rock-salt hafnium monocarbide | PBE | cell volume per atom: 12.5 A^3/atom
SrPd2As2 [I4/mmm], (100) surface, 8.7 Å film | SevenNet-0 (machine-learned potential) | surface energy γ: 0.47 J m-2
hexagonal BiTeCl (bismuth telluride chloride) [P6_3mc], neutral Bi antisite on the Te site, 24-atom supercell, -1% in-plane biaxial strain, (0001)-oriented in the ordered crystal's frame | PBEsol+D3 (remark: doubtful) | net spin magnetic moment per cell: 0.444 μB | largest on-site spin moment: 0.192 μB
tetragonal C1 Si3 [P-4m2], neutral vacant C site, 32-atom supercell | PBE+D3 | density of states within about 0.4 eV of the Fermi energy: 0.233 states/eV per atom
W5Mo [Cmmm] | SevenNet-0 (machine-learned potential) | formation enthalpy: -0.01 eV/atom
monoclinic ordered Sn0.25Si0.75S2 [C2] | PET-OMAD-S (machine-learned potential) | cell volume per atom: 23.4 A^3/atom
HfS2 (hafnium disulphide), neutral S antisite on the Hf site in a sheet, 36-atom supercell | PBEsol | height difference Δz between the highest and lowest atoms: 3.400 Å | average outward relaxation of the first-neighbor shell around the defect: -0.050 Å | largest displacement of a host atom: 0.863 Å
monoclinic ordered AlP0.75Sb0.25 [Cm], neutral interstitial Al, 32-atom supercell | LDA | computed maximum bandgap in the neighbourhood of the Fermi energy: 0.524 eV | computed energy separation between the highest filled and lowest empty states: 0.000 eV